Rh3IrGa4 (P4/mmm); r2SCAN meta-GGA; reflectance at a wavelength of 450 nm 48 %; reflectance at a wavelength of 550 nm 47 %; reflectance at a wavelength of 633 nm 45 %; reflectance at a wavelength of 650 nm 45 %
Pd2Pt5B2 (P-1); r2SCAN meta-GGA; reflectance at a wavelength of 450 nm 52 %; reflectance at a wavelength of 550 nm 60 %; reflectance at a wavelength of 633 nm 65 %; reflectance at a wavelength of 650 nm 66 %
Y6P3SeS2 (C2/m); r2SCAN meta-GGA; reflectance at a wavelength of 450 nm 23 %; reflectance at a wavelength of 550 nm 14 %; reflectance at a wavelength of 633 nm 4 %; reflectance at a wavelength of 650 nm 6 %
Sc4CoRhCu2 (R-3m); r2SCAN meta-GGA; reflectance at a wavelength of 450 nm 40 %; reflectance at a wavelength of 550 nm 45 %; reflectance at a wavelength of 633 nm 52 %; reflectance at a wavelength of 650 nm 52 %
Ca2Ir4ZnSi3 (P-4m2); r2SCAN meta-GGA; reflectance at a wavelength of 450 nm 55 %; reflectance at a wavelength of 550 nm 56 %; reflectance at a wavelength of 633 nm 55 %; reflectance at a wavelength of 650 nm 56 %
Pt2TiGa (Pmmn); r2SCAN meta-GGA; reflectance at a wavelength of 450 nm 51 %; reflectance at a wavelength of 550 nm 48 %; reflectance at a wavelength of 633 nm 53 %; reflectance at a wavelength of 650 nm 54 %
TiNbV (P4/nmm); r2SCAN meta-GGA; reflectance at a wavelength of 450 nm 52 %; reflectance at a wavelength of 550 nm 55 %; reflectance at a wavelength of 633 nm 61 %; reflectance at a wavelength of 650 nm 61 %
CsCuZrTeS2 (Cmcm); r²SCAN+rVV10; reflectance at a wavelength of 450 nm 38 %; reflectance at a wavelength of 550 nm 32 %; reflectance at a wavelength of 633 nm 36 %; reflectance at a wavelength of 650 nm 36 %
Pd8In2P (Immm); r2SCAN meta-GGA; reflectance at a wavelength of 450 nm 51 %; reflectance at a wavelength of 550 nm 58 %; reflectance at a wavelength of 633 nm 62 %; reflectance at a wavelength of 650 nm 62 %
Li4Au5 (I4/mmm); r2SCAN meta-GGA; reflectance at a wavelength of 450 nm 56 %; reflectance at a wavelength of 550 nm 67 %; reflectance at a wavelength of 633 nm 70 %; reflectance at a wavelength of 650 nm 71 %
NiSbAs (Pmn21); r2SCAN meta-GGA; reflectance at a wavelength of 450 nm 61 %; reflectance at a wavelength of 550 nm 60 %; reflectance at a wavelength of 633 nm 60 %; reflectance at a wavelength of 650 nm 60 %
Ca4RhCu (C2/c); r2SCAN meta-GGA; reflectance at a wavelength of 450 nm 46 %; reflectance at a wavelength of 550 nm 57 %; reflectance at a wavelength of 633 nm 61 %; reflectance at a wavelength of 650 nm 62 %